DFT results

Task: estimate the r2SCAN result for SrLa4Ti4O15 (P3c1).
Answer: electronic contribution to the dielectric constant 5.41, lowest Γ-point optical vibrational wavenumber 40 cm^-1, highest Γ-point phonon frequency including LO–TO splitting 785 cm^-1 and mean polar phonon frequency 116 cm^-1

Task: estimate the HSE06 result for monoclinic K$_{5}$Ti$_{3}$O$_{6}$F$_{5}$ (P2$_{1}$).
Answer: calculated lowest direct bandgap 2.81 eV

Task: estimate the r2SCAN result for orthorhombic NaTiO(BO$_{3}$) (Pnma).
Answer: net magnetic moment μ 0.00 μB per atom

Task: estimate the r2SCAN result for tetragonal CsNa$_{2}$PS$_{4}$ (I-42m).
Answer: E$_{form}$ -1.09 eV per atom

Task: estimate the HSE06+D3 result for 12R-PbI$_{2}$.
Answer: E$_{form}$ -0.67 eV per atom
In the lab, PbI2 (P-3m1) shows a formation enthalpy of -41.77 kcal/mol (298 K).

Task: estimate the HSE06 result for rhombohedral Sr$_{3}$PbO$_{4}$ (R3m).
Answer: calculated lowest direct bandgap 2.90 eV

Q: What does PBEsol give for hexagonal Li$_{3}$Sc$_{3}$AlGe$_{2}$ (P-62m)?
A: The ω$_{log}$ is 19.4 meV and the electron–phonon coupling constant times mean square phonon energy is 113 meV².

Q: What does r2SCAN give for orthorhombic KBa$_{3}$Ge$_{4}$ (Pmm2)?
A: The E$_{form}$ is -0.59 eV per atom.

Q: What does HSE06 give for CsRbCl2 (P4/mmm)?
A: The calculated lowest direct bandgap is 6.60 eV.

Task: estimate the PBEsol, of the electrons alone, at long wavelengths result for orthorhombic KLi$_{2}$BO$_{3}$ (Amm2).
Answer: optical refractive index 1.503 and Δn 0.033

Task: estimate the a switching path result for trigonal Bi$_{4}$CdSe$_{7}$ (P-3m1).
Answer: intrinsic coercive field 0.0 MV/cm

Q: What does HSE06 give for Cu2BrCl (P-4m2)?
A: The calculated lowest direct bandgap is 2.31 eV.